DFT results

transition-state theory on r²SCAN+rVV10 predicts that the reaction O-H* + CoCp2 → O-Co(C5H5)* + CpH (CoCp2 = bis(cyclopentadienyl)cobalt) at a full inhibitor layer of acetic acid (bound by AcOH + OH* → C2H3O2* + H2O; 3.4 per nm²), less one molecule per cell, on amorphous SiO2 with 4.1 OH per nm² (1.45 nm² cell, gas at 10 Pa) (remark: not checked against measurements; one patch of a glass that a learned potential made; the slab has a lower form; with estimated vibrations) has a k_B T² d ln k/dT for the reaction from the adsorbed state at 250 °C of 1.51 eV, a log10(ν / s⁻¹) of the reaction out of the adsorbed state at 250 °C of 11.2, a log10 k_fwd (k_fwd in s⁻¹, adsorbed reactant) at 250 °C of -3.4, a log10(k_−1/s⁻¹) for the reverse step at 250 °C of 4.6 and a log10 of the probability of reaction per gas-surface collision at 250 °C of -14.8. transition-state theory on HSE06-D3(BJ)//r²SCAN+rVV10 gives the reaction N-H* + HfCp(OMe)3 → N-Hf(C5H5)(OMe)2* + MeOH (HfCp(OMe)3 = (cyclopentadienyl)trimethoxohafnium) on NH2/NH-terminated amorphous Si3N4 (4.3 NH2/nm², 4.3 NH/nm²) (1.16 nm² supercell, gas pressure 10 Pa) (remark: r2SCAN+rVV10 missed its lab check on sticking probabilities; its edge-sharing tetrahedra may be unusually reactive; one patch of a glass that a learned potential made; the slab has a lower form) a k_B T² d ln k/dT for the reaction from the adsorbed state at 250 °C of 0.61 eV, a log10 k_fwd (k_fwd in s⁻¹, adsorbed reactant) at 250 °C of 7.4, a log10(k_−1/s⁻¹) for the reverse step at 250 °C of 12.7 and a log10 of the probability of reaction per gas-surface collision at 250 °C of -3.4.